When the carbon-lanthanum pair (C_O–La_Hf) in baddeleyite-type HfO₂ (on O bonded to 4 Hf at 2.20 Å on average, magnetization 0 μB per cell at charge -1 and 1 μB per cell at charge -2, not the lowest-energy form at charge -1) is calculated with DD-r²SCAN (remark: a lower electronic state was found; such values missed their lab check), the E(q = -1, R_eq of q = -2) − E(q = -1, R_eq of q = -1) is 0.87 eV, the Huang–Rhys factor S for relaxation in charge state -1 from the geometry of charge state -2 is 25, the accepting-mode phonon energy ħΩ for charge state -1, along the -1/-2 configuration coordinate is 27 meV, the E(q = -2, R_eq of q = -1) − E(q = -2, R_eq of q = -2) is 0.88 eV, the Huang–Rhys factor S for relaxation in charge state -2 from the geometry of charge state -1 is 25 and the accepting-mode phonon energy ħΩ for charge state -2, along the -1/-2 configuration coordinate is 28 meV.
We ran HISS on a vacancy of O next to a vacancy of Zr in HfZrO4 (Pc) (on the O site with 1 Hf + 2 Zr neighbours at a mean 2.11 Å, net spin 1 μB at charge +1 and 0 μB at charge 0, in a metastable form at charge +1) (remark: such values missed their lab check) and found that its E(q = +1, R_eq of q = 0) − E(q = +1, R_eq of q = +1) is 1.43 eV, its Huang–Rhys factor S for relaxation in charge state +1 from the geometry of charge state 0 is 42, its accepting-mode phonon energy ħΩ for charge state +1, along the +1/0 configuration coordinate is 30 meV, its E(q = 0, R_eq of q = +1) − E(q = 0, R_eq of q = 0) is 1.55 eV, its Huang–Rhys factor S for relaxation in charge state 0 from the geometry of charge state +1 is 42 and its accepting-mode phonon energy ħΩ for charge state 0, along the +1/0 configuration coordinate is 33 meV.
We ran HSE on the nitrogen-hydrogen pair (N_O–Hᵢ) in wurtzite ZnO (P6₃mc) (total spin moment of 1 μB in the +1 charge state and 0 μB in the 0 charge state, with a metastable structure in the 0 charge state) (remark: from an extrapolated curve; such values missed their lab check) and found that its E(q = +1, R_eq of q = 0) − E(q = +1, R_eq of q = +1) is 0.69 eV.
We ran HSE on a tin atom occupying a lanthanum lattice site in hexagonal La₂O₃ (P-3m1) (total spin moment of 0 μB in the +1 charge state and 1 μB in the 0 charge state, with a metastable structure in the +1 charge state) (remark: one charge is never the lowest (negative U); such values missed their lab check) and found that its E(q = +1, R_eq of q = 0) − E(q = +1, R_eq of q = +1) is 1.31 eV, its Huang–Rhys factor S for relaxation in charge state +1 from the geometry of charge state 0 is 45, its accepting-mode phonon energy ħΩ for charge state +1, along the +1/0 configuration coordinate is 25 meV, its E(q = 0, R_eq of q = +1) − E(q = 0, R_eq of q = 0) is 1.47 eV, its Huang–Rhys factor S for relaxation in charge state 0 from the geometry of charge state +1 is 48 and its accepting-mode phonon energy ħΩ for charge state 0, along the +1/0 configuration coordinate is 27 meV.
We ran HISS on the vacancy-hydrogen pair (V_Si–Hᵢ) in quartz (SiO₂) (P3₂21) (N↑ − N↓ equivalent to 2 μB at q = +1 and 1 μB at q = 0) (remark: such values missed their lab check) and found that its E(q = +1, R_eq of q = 0) − E(q = +1, R_eq of q = +1) is 2.83 eV and its E(q = 0, R_eq of q = +1) − E(q = 0, R_eq of q = 0) is 4.38 eV.
We ran HISS on a sodium atom occupying an indium lattice site in bixbyite In₂O₃ (In sublattice position coordinated by 6 O atoms, mean separation 2.18 Å, total spin magnetization 1 μB (charge state -1), 0 μB (charge state -2)) (remark: one charge is never the lowest (negative U); such values missed their lab check) and found that its E(q = -1, R_eq of q = -2) − E(q = -1, R_eq of q = -1) is 1.18 eV, its Huang–Rhys factor S for relaxation in charge state -1 from the geometry of charge state -2 is 39, its accepting-mode phonon energy ħΩ for charge state -1, along the -1/-2 configuration coordinate is 27 meV, its E(q = -2, R_eq of q = -1) − E(q = -2, R_eq of q = -2) is 1.41 eV, its Huang–Rhys factor S for relaxation in charge state -2 from the geometry of charge state -1 is 40 and its accepting-mode phonon energy ħΩ for charge state -2, along the -1/-2 configuration coordinate is 32 meV.
When a nitrogen atom occupying an oxygen lattice site in ZrSiO₄ (I4₁/amd) (N↑ − N↓ equivalent to 1 μB at q = 0 and 0 μB at q = -1) is calculated with HISS (remark: such values missed their lab check), the E(q = 0, R_eq of q = -1) − E(q = 0, R_eq of q = 0) is 1.37 eV, the Huang–Rhys factor S for relaxation in charge state 0 from the geometry of charge state -1 is 28, the accepting-mode phonon energy ħΩ for charge state 0, along the 0/-1 configuration coordinate is 43 meV, the E(q = -1, R_eq of q = 0) − E(q = -1, R_eq of q = -1) is 1.34 eV, the Huang–Rhys factor S for relaxation in charge state -1 from the geometry of charge state 0 is 26 and the accepting-mode phonon energy ħΩ for charge state -1, along the 0/-1 configuration coordinate is 46 meV.
When Ir on Sn's site in rutile SnO2 (P42/mnm) (net spin 2 μB at charge +1 and 1 μB at charge 0) is calculated with HISS (remark: such values missed their lab check), the E(q = +1, R_eq of q = 0) − E(q = +1, R_eq of q = +1) is 0.76 eV, the Huang–Rhys factor S for relaxation in charge state +1 from the geometry of charge state 0 is 12, the accepting-mode phonon energy ħΩ for charge state +1, along the +1/0 configuration coordinate is 55 meV, the E(q = 0, R_eq of q = +1) − E(q = 0, R_eq of q = 0) is 0.77 eV, the Huang–Rhys factor S for relaxation in charge state 0 from the geometry of charge state +1 is 12 and the accepting-mode phonon energy ħΩ for charge state 0, along the +1/0 configuration coordinate is 55 meV.
When Sb on Si's site next to interstitial C in diamond cubic Si (Fd-3m) (net spin 1 μB at charge 0 and 0 μB at charge -1) is calculated with HSE (remark: such values missed their lab check), the E(q = 0, R_eq of q = -1) − E(q = 0, R_eq of q = 0) is 0.19 eV, the Huang–Rhys factor S for relaxation in charge state 0 from the geometry of charge state -1 is 16, the accepting-mode phonon energy ħΩ for charge state 0, along the 0/-1 configuration coordinate is 12 meV, the E(q = -1, R_eq of q = 0) − E(q = -1, R_eq of q = -1) is 0.18 eV, the Huang–Rhys factor S for relaxation in charge state -1 from the geometry of charge state 0 is 12 and the accepting-mode phonon energy ħΩ for charge state -1, along the 0/-1 configuration coordinate is 15 meV.
When a silicon atom occupying an aluminum lattice site in alpha-Al₂O₃ (total spin moment of 1 μB in the 0 charge state and 0 μB in the -1 charge state, with a metastable structure in the -1 charge state) is calculated with DD-r²SCAN (remark: one charge is never the lowest (negative U); such values missed their lab check), the E(q = 0, R_eq of q = -1) − E(q = 0, R_eq of q = 0) is 2.00 eV, the Huang–Rhys factor S for relaxation in charge state 0 from the geometry of charge state -1 is 28, the accepting-mode phonon energy ħΩ for charge state 0, along the 0/-1 configuration coordinate is 67 meV, the E(q = -1, R_eq of q = 0) − E(q = -1, R_eq of q = -1) is 1.86 eV, the Huang–Rhys factor S for relaxation in charge state -1 from the geometry of charge state 0 is 27 and the accepting-mode phonon energy ħΩ for charge state -1, along the 0/-1 configuration coordinate is 64 meV.
When interstitial C next to interstitial O in 4H-SiC (P63mc) (net spin 1 μB at charge +1 and 0 μB at charge 0) is calculated with HSE (remark: such values missed their lab check), the E(q = +1, R_eq of q = 0) − E(q = +1, R_eq of q = +1) is 0.87 eV, the Huang–Rhys factor S for relaxation in charge state +1 from the geometry of charge state 0 is 21, the accepting-mode phonon energy ħΩ for charge state +1, along the +1/0 configuration coordinate is 39 meV, the E(q = 0, R_eq of q = +1) − E(q = 0, R_eq of q = 0) is 0.61 eV, the Huang–Rhys factor S for relaxation in charge state 0 from the geometry of charge state +1 is 11 and the accepting-mode phonon energy ħΩ for charge state 0, along the +1/0 configuration coordinate is 52 meV.
We ran HSE on a magnesium atom occupying a germanium lattice site in hexagonal GeO₂ (total spin moment of 0 μB in the 0 charge state and 1 μB in the -1 charge state, with a metastable structure in the 0 charge state) (remark: it has rearranged away from the named sites; a lower electronic state was found; such values missed their lab check) and found that its E(q = 0, R_eq of q = -1) − E(q = 0, R_eq of q = 0) is 2.09 eV.
We ran DD-r²SCAN on an osmium atom occupying a gallium lattice site in zinc-blende GaP (N↑ − N↓ equivalent to 2 μB at q = -1 and 3 μB at q = -2) (remark: the spin is unsure; such values missed their lab check) and found that its E(q = -1, R_eq of q = -2) − E(q = -1, R_eq of q = -1) is 0.16 eV, its Huang–Rhys factor S for relaxation in charge state -1 from the geometry of charge state -2 is 7.8, its accepting-mode phonon energy ħΩ for charge state -1, along the -1/-2 configuration coordinate is 19 meV, its E(q = -2, R_eq of q = -1) − E(q = -2, R_eq of q = -2) is 0.15 eV, its Huang–Rhys factor S for relaxation in charge state -2 from the geometry of charge state -1 is 7.5 and its accepting-mode phonon energy ħΩ for charge state -2, along the -1/-2 configuration coordinate is 18 meV.
When In on Ga's site next to a vacancy of Ga in wurtzite GaN (P63mc) (net spin 3 μB at charge 0 and 2 μB at charge -1) is calculated with DD-r²SCAN (remark: the spin is unsure; such values missed their lab check), the E(q = 0, R_eq of q = -1) − E(q = 0, R_eq of q = 0) is 0.56 eV, the Huang–Rhys factor S for relaxation in charge state 0 from the geometry of charge state -1 is 14, the accepting-mode phonon energy ħΩ for charge state 0, along the 0/-1 configuration coordinate is 32 meV, the E(q = -1, R_eq of q = 0) − E(q = -1, R_eq of q = -1) is 0.61 eV, the Huang–Rhys factor S for relaxation in charge state -1 from the geometry of charge state 0 is 15 and the accepting-mode phonon energy ħΩ for charge state -1, along the 0/-1 configuration coordinate is 34 meV.
When an iron atom occupying a zinc lattice site in zinc-blende ZnSe (F-43m) (N↑ − N↓ equivalent to 5 μB at q = +1 and 4 μB at q = 0) is calculated with r²SCAN (remark: such values missed their lab check), the E(q = +1, R_eq of q = 0) − E(q = +1, R_eq of q = +1) is 0.20 eV, the Huang–Rhys factor S for relaxation in charge state +1 from the geometry of charge state 0 is 8.4, the accepting-mode phonon energy ħΩ for charge state +1, along the +1/0 configuration coordinate is 21 meV, the E(q = 0, R_eq of q = +1) − E(q = 0, R_eq of q = 0) is 0.21 eV, the Huang–Rhys factor S for relaxation in charge state 0 from the geometry of charge state +1 is 8.5 and the accepting-mode phonon energy ħΩ for charge state 0, along the +1/0 configuration coordinate is 23 meV.
When a beryllium atom occupying a gallium lattice site in β-Ga₂O₃ (C2/m) (Ga sublattice position coordinated by 4 O atoms, mean separation 1.84 Å, total spin magnetization 2 μB (charge state +1), 1 μB (charge state 0)) is calculated with HSE (remark: the same atoms are lower as another defect; from an extrapolated curve; such values missed their lab check), the E(q = +1, R_eq of q = 0) − E(q = +1, R_eq of q = +1) is 1.07 eV and the Huang–Rhys factor S for relaxation in charge state +1 from the geometry of charge state 0 is 26.
When Tc on In's site in zinc-blende InP (F-43m) (net spin 1 μB at charge +1 and 0 μB at charge 0) is calculated with HISS (remark: such values missed their lab check), the E(q = +1, R_eq of q = 0) − E(q = +1, R_eq of q = +1) is 0.11 eV, the Huang–Rhys factor S for relaxation in charge state +1 from the geometry of charge state 0 is 5.2, the accepting-mode phonon energy ħΩ for charge state +1, along the +1/0 configuration coordinate is 19 meV, the E(q = 0, R_eq of q = +1) − E(q = 0, R_eq of q = 0) is 0.12 eV, the Huang–Rhys factor S for relaxation in charge state 0 from the geometry of charge state +1 is 5.2 and the accepting-mode phonon energy ħΩ for charge state 0, along the +1/0 configuration coordinate is 20 meV.
When the tin-vacancy pair (Sn_Ga–V_In) in InGaZnO₄ (P2/m) (with an ordered cation distribution, In sublattice site surrounded by 6 O at 2.19 Å on average, net spin moment 2 μB when the charge is +2 and 1 μB when it is +1) is calculated with r²SCAN (remark: the same atoms are lower as another defect; one charge would lose its carrier to a band; from an extrapolated curve; such values missed their lab check), the E(q = +2, R_eq of q = +1) − E(q = +2, R_eq of q = +2) is 0.54 eV and the Huang–Rhys factor S for relaxation in charge state +2 from the geometry of charge state +1 is 16.
We ran r²SCAN on an oxygen-vacancy complex (O_C–V_C) in diamond (C) (N↑ − N↓ equivalent to 1 μB at q = +1 and 2 μB at q = 0) (remark: may be a broken-symmetry spin state; such values missed their lab check) and found that its E(q = +1, R_eq of q = 0) − E(q = +1, R_eq of q = +1) is 0.10 eV, its Huang–Rhys factor S for relaxation in charge state +1 from the geometry of charge state 0 is 1.2, its accepting-mode phonon energy ħΩ for charge state +1, along the +1/0 configuration coordinate is 86 meV, its E(q = 0, R_eq of q = +1) − E(q = 0, R_eq of q = 0) is 0.09 eV, its Huang–Rhys factor S for relaxation in charge state 0 from the geometry of charge state +1 is 1.2 and its accepting-mode phonon energy ħΩ for charge state 0, along the +1/0 configuration coordinate is 82 meV.
When an interstitial hydrogen atom in zinc-blende ZnS (N↑ − N↓ equivalent to 0 μB at q = +1 and 1 μB at q = 0) is calculated with DD-r²SCAN (remark: a lower electronic state was found; one charge is never the lowest (negative U); from an extrapolated curve; such values missed their lab check), the E(q = 0, R_eq of q = +1) − E(q = 0, R_eq of q = 0) is 1.57 eV.
When Pt on Ti's site in rutile TiO2 (P42/mnm) (net spin 0 μB at charge 0 and 1 μB at charge -1) is calculated with HISS (remark: depends on the cell's size; from an extrapolated curve; such values missed their lab check), the E(q = -1, R_eq of q = 0) − E(q = -1, R_eq of q = -1) is 0.74 eV and the Huang–Rhys factor S for relaxation in charge state -1 from the geometry of charge state 0 is 11.
When O on As's site next to interstitial H in zinc-blende GaAs (F-43m) (net spin 0 μB at charge +2 and 1 μB at charge +1) is calculated with HISS (remark: one charge is never the lowest (negative U); such values missed their lab check), the E(q = +2, R_eq of q = +1) − E(q = +2, R_eq of q = +2) is 0.61 eV and the E(q = +1, R_eq of q = +2) − E(q = +1, R_eq of q = +1) is 0.56 eV.
We ran HISS on the aluminum-oxygen pair (Al_Si–O_N) in beta-Si₃N₄ (N sublattice position coordinated by 3 Si atoms, mean separation 1.73 Å, total spin magnetization 1 μB (charge state -1), 0 μB (charge state -2)) (remark: one charge is never the lowest (negative U); the pair isn't bound at some charges; such values missed their lab check) and found that its E(q = -1, R_eq of q = -2) − E(q = -1, R_eq of q = -1) is 1.36 eV, its Huang–Rhys factor S for relaxation in charge state -1 from the geometry of charge state -2 is 27, its accepting-mode phonon energy ħΩ for charge state -1, along the -1/-2 configuration coordinate is 45 meV, its E(q = -2, R_eq of q = -1) − E(q = -2, R_eq of q = -2) is 1.41 eV, its Huang–Rhys factor S for relaxation in charge state -2 from the geometry of charge state -1 is 27 and its accepting-mode phonon energy ħΩ for charge state -2, along the -1/-2 configuration coordinate is 48 meV.
We ran HISS on a carbon atom occupying a nitrogen lattice site in sinoite (Si₂N₂O) (N↑ − N↓ equivalent to 1 μB at q = 0 and 0 μB at q = -1) (remark: such values missed their lab check) and found that its E(q = 0, R_eq of q = -1) − E(q = 0, R_eq of q = 0) is 1.02 eV, its Huang–Rhys factor S for relaxation in charge state 0 from the geometry of charge state -1 is 13, its accepting-mode phonon energy ħΩ for charge state 0, along the 0/-1 configuration coordinate is 69 meV, its E(q = -1, R_eq of q = 0) − E(q = -1, R_eq of q = -1) is 1.02 eV, its Huang–Rhys factor S for relaxation in charge state -1 from the geometry of charge state 0 is 13 and its accepting-mode phonon energy ħΩ for charge state -1, along the 0/-1 configuration coordinate is 72 meV.